DFT results

Compound, Method, Remark, Result
one Pb atom on free-standing monolayer 1T-PtS2 with one S vacancy in the upper face, HSE06+rVV10 on r²SCAN+rVV10 geometries, not checked against measurements; may not be converged; assumes that the spin changes freely, "out-of-plane diffusion barrier across the sheet from the top side, from the landing site 3.03 eV; through-sheet diffusion barrier from below, starting at the landing site 2.53 eV"
Y single atom + V_Te(top) in free-standing 1H-MoTe2 monolayer, HSE06+rVV10 on r²SCAN+rVV10 geometries, "not checked against measurements; from below, a trap on the path costs more to leave; the highest hop lies on one face, not in the crossing", "out-of-plane diffusion barrier across the sheet from the top side, from the landing site 4.42 eV; through-sheet diffusion barrier from below, starting at the landing site 1.07 eV"
one F atom on free-standing graphene with a divacancy whose 4 rim atoms are replaced by N, RPBE-D3(0) on r²SCAN+rVV10 geometries, "r2SCAN+rVV10 missed the one such barrier measured; the atom probably desorbs more easily than it passes; partly strain, at r2SCAN+rVV10's lattice constant", sheet-crossing barrier Eb referenced to the landing site 2.25 eV